We ran HISS on N on O's site near the interface of SiO2 on Si3N4 (0.3 Å into the amorphous SiO2 from interface 2, at a site bonded to 2 Si) (remark: one site in one model; one charge is only metastable; the same calculation in HSE06 missed its lab check) and found that its ε(+1/0) − E_VBM, a-Si3N4 is -0.85 eV.
We ran DFT (r2SCAN) on N vacancy in the vicinity of the a-Si3N4/a-Al2O3 interface (a-Si3N4 side, 1.2 Å from interface 2, site with 3 Si nearest neighbors) (remark: one site in one model; a metastable level in HSE06; the defect moves or rebonds away from this site; the same calculation in HSE06 missed its lab check) and found that its ε(+1/0) − E_VBM, a-Si3N4 is 1.78 eV and its ε(0/-1) − E_VBM, a-Si3N4 is 1.57 eV.